Computed values

Compound & Space group & Theory & Result \\
\hline
Ta5Ni6Sn6 & P31m & r2SCAN meta-GGA & calculated density 11.03 g cm⁻³; signed distance to the hull of all other phases (positive above) 113 meV per atom; cohesive energy E$_c$ 5.26 eV/atom; DOS at the Fermi level 0.25 per eV per atom \\
hexagonal SrZnOSe & P6$_3$mc & r2SCAN meta-GGA & calculated density 4.98 g cm⁻³; signed distance to the hull of all other phases (positive above) 0 meV per atom; cohesive energy E$_c$ 4.16 eV/atom \\
CoAlO3 & R-3 & r²SCAN+U & calculated density 5.21 g cm⁻³; signed distance to the hull of all other phases (positive above) 47 meV per atom \\
trigonal MgSnI$_4$ & P$\bar{3}$m1 & r²SCAN+rVV10 & calculated density 4.83 g cm⁻³; signed distance to the hull of all other phases (positive above) 15 meV per atom; cohesive energy E$_c$ 2.71 eV/atom \\